Calculated properties

Compound & Symmetry & Method & Electronic DOS in a window of about ±0.2 eV centered on the Fermi energy [states/eV per atom] & DOS spin polarization near E$_F$ [%] & Maximum spin magnetic moment on a single atom [Bohr magnetons] \\
\hline
FePt$_5$ & #65 & HSE & 0.373 & -17.36 & 3.800 \\